Calculated properties

rev-vdW-DF2//r2SCAN+rVV10 gives the etch step (*Si)(*SiH)Si(OH)2 + HF(g) → (*SiH)SiF(OH)2 + *SiH (HF breaking the Si-Si back bond; once the site has reacted with 1 H2O) on H/Si(110) at a coverage of one H on every top-layer Si atom (1.25 nm² slab model) (remark: r2SCAN+rVV10 missed its lab check on barriers) an activation barrier relative to the adsorbed reactants of 1.51 eV, a saddle-point energy relative to the separated-reactant asymptote of 0.97 eV and a reverse barrier of 2.86 eV.
RPBE on rescaled r2SCAN geometries gives an additional He atom in a-W2N (single configuration, highest saddle point along the easiest infinite (percolating) pathway, W/N/N neighbours at 1.74/1.86/1.98 Å, no zero-point correction) (remark: not checked against measurements; for H in metallic glasses such barriers are mostly above the measured ones; a learned potential made the glass) an E_P per atom, from He gas of 4.37 eV and an E_a for diffusion of 3.34 eV.
r2SCAN predicts that an O atom (bonded to 2 In and 2 Ga at 1.89 to 2.34 Å) in amorphous In-Ga-Zn-O (In:Ga:Zn = 1:2:1) (quenched structure 6, no defects) (remark: such values missed their lab check; a learned potential made the glass) has a ¹⁷O quadrupole coupling C_Q (eQV_zz/h) of -2.75 MHz and an asymmetry parameter η of the electric field gradient tensor of 0.55.
r2SCAN gives tetragonal (P42/nmc) HfO2 with Y on 6.25% of the cation sites and compensating vacancies on 1.56% of the O sites (clamped to the polar phase's (111) plane at +1% biaxial strain, in its own lowest orientation, one quasi-random Hf30Y2O63 cell) (remark: the same calculation in r2SCAN+rVV10 missed its lab check; the tetragonal cell is distorted, and is tetragonal only on average) a total energy difference with respect to the Pca2_1 ferroelectric film of 34.1 meV per formula unit.
ωB97M-V//ωB97X-D3(BJ) gives the ligand-exchange pathway from VCl4 + AlH(CH3)2 to VHCl3 + Al(CH3)2Cl in the gas phase (remark: not checked against measurements) a ΔH_r(T = 298 K) of -52.1 kJ mol⁻¹, a reaction Gibbs energy Δ_rG at 100 °C and 1 bar of -62.7 kJ mol⁻¹, a reaction Gibbs energy Δ_rG at 200 °C and 1 bar of -65.5 kJ mol⁻¹, a reaction Gibbs energy Δ_rG at 300 °C and 1 bar of -68.3 kJ mol⁻¹ and a reaction Gibbs energy Δ_rG at 400 °C and 1 bar of -71.2 kJ mol⁻¹.
harmonic transition-state theory on r2SCAN+rVV10//rev-vdW-DF2 gives SiH4* → SiH3* + H* on Cl-precovered, Si-terminated CoSi2(111) (9.9 Cl/nm²) (lateral cell area: 1.12 nm²) (remark: the same calculation in rev-vdW-DF2 missed its lab check on clean surfaces' barriers; the surface itself rearranges; the layer has a lower arrangement that the search missed; the layer rearranges into a higher form than its reference, and a lower one may exist; may include a further rebuilding of the surface) a log10 k_fwd (s⁻¹) at 200 °C of -10.5, a log10 k_fwd (s⁻¹) at 300 °C of -6.9 and a log10 k_fwd (s⁻¹) at 400 °C of -4.3.
harmonic transition-state theory on optB88-vdW//rev-vdW-DF2 gives Si3H8* → SiH3SiHSiH3* + H* on Ni/Si-terminated NiSi(111) with 1.3 iPr-amd per nm² (1.54 nm² cell, iPr-amd: N,N'-diisopropylacetamidinate) (remark: the same calculation in rev-vdW-DF2 missed its lab check on clean surfaces' barriers; an adsorbed state may be short-lived; a lower path, on which other bonds change too, may exist) a log₁₀(k_−1/s⁻¹), reverse step, per site with θ = 1 for each reacting adsorbate, T = 300 °C of -1.0.
transition-state theory on r2SCAN+rVV10 with rev-vdW-DF2's prefactor predicts that an individual Ga adatom on a bare (100)-oriented cubic TaN substrate with structural distortion (remark: this method missed its lab check on barriers; the slab's magnetism may be an artefact; a soft, vacancy-free slab, unlike the real crystal) has a site-to-site jump frequency per path along the easiest direction at 25 °C of 29000 s⁻¹, a site-to-site jump frequency per path along the easiest direction at 100 °C of 1e+06 s⁻¹, a site-to-site jump frequency per path along the easiest direction at 250 °C of 6.2e+07 s⁻¹ and a site-to-site jump frequency per path along the easiest direction at 400 °C of 5.9e+08 s⁻¹.
B3LYP-D4/C-PCM gives the transition state in the aqueous cleavage of the Si-N bond of Si(CH3)3-NHSiH3 (a cluster model of SiCN) by HO2⁻ (keeping its O-O bond) (3 further explicit waters, etchant at 1 mol/L, direct path with no adduct; at this point: Si-O forms, Si-N breaks and H transfer) a Si–N distance to the leaving group of 2.045 Å, an imaginary-mode frequency ν_i (magnitude) of 1075 1/cm, an internuclear distance of the nascent Si–O bond of 1.922 Å and a ∠(forming bond, bond to LG) of 171 deg.
rev-vdW-DF2 predicts that solid Ti(C5H4tBu)(C5H7N2)Cl2 (C5H7N2 has SMILES Cc1cc(C)[n-]n1) (molecular solid, P-1, 2 f.u. per primitive cell) (remark: this method missed its lab check on differences between like compounds; melting and decomposition are ignored; this method overstates metal-organics' vapor pressures, on average over tenfold; this functional's sublimation energies depend on the pseudopotentials) has a log₁₀[p_vap(25 °C)/Pa] of -4.1, a log₁₀[p_vap(100 °C)/Pa] of 0.3, a log₁₀[p_vap(150 °C)/Pa] of 2.3, a log₁₀[p_vap(200 °C)/Pa] of 3.9 and a T_sub(P_vap = 1 Torr) of 418 K.
r2SCAN+rVV10 gives the etch step *CoF + *F → CoF2(g) (the Co is an adatom, and takes F from the terrace) on Co(0001) whose terrace holds 1.2 F atoms per nm² (A = 0.84 nm² per surface cell) (remark: not checked against measurements) an activation barrier relative to the initial state of 0.48 eV.
DD-PBE0 on HSE06 geometries gives an Ag_Zr center in monoclinic zirconium oxide (charge -2, spin 1/2, about C1 symmetry, nucleus: Ag with 4 O at 2.07 to 2.21 Å, part of the defect and with the most spin) (remark: transition-metal guests' couplings missed their lab check; the orbital term is left out, and may be large) an isotropic hyperfine coupling constant of ¹⁰⁷Ag of 115 MHz and a b(¹⁰⁷Ag) (A∥ = a + 2b) of 34.6 MHz.
r2SCAN+rVV10 gives the reaction C5H5* + H* → CpH (ligand's removal by adsorbed hydrogen; following CpH → C5H5* + H*) on bare Cu(111) (0.88 nm² cell) a Bader partial charge of the reacting hydrogen atom at the transition state of -0.09 e.
rev-vdW-DF2 predicts that one Ta atom replacing one Al atom 2.9 Å under the Al-terminated (100) face of NiAl (remark: this method missed its lab check on pure metals; the clean slab may be magnetic) has an E_f(Ta_Al) with respect to solid Ta and Al of 1.30 eV.
r2SCAN ΔSCF gives a Zn atom (neighbours O at 1.91, 2.23 and 2.26 Å; H at 1.73 Å; nearest metal Ga at 2.91 Å; 1.73 Å from the defect) at an O vacancy holding two H (charge 0; as two H on metals; the missing O was bonded to 1 In, 1 Ga and 1 Zn; nearest metals Zn at 2.1 Å, Ga at 2.2 Å, In at 2.6 Å, Ga at 2.8 Å and Zn at 3.1 Å) in amorphous In-Ga-Zn-O (In:Ga:Zn = 1:4:1) (remark: not checked against measurements; a learned potential made the glass) a zinc 2p core-level binding energy minus its mean value in the film without defects of 0.51 eV.
HSEsol gives the Al_Si-O_N complex in sinoite (disilicon dinitride oxide) (most favourable atomic arrangement for each defect charge) (remark: not checked against measurements) a lowest eigenvalue of the elastic dipole tensor in charge state 0 (positive for lattice expansion) of 0.2 eV, a second-largest principal component of the elastic dipole tensor for charge state 0 (positive if the defect expands the lattice) of 2.7 eV and a largest principal value of the elastic dipole tensor in charge state 0 (positive for lattice expansion) of 5.4 eV.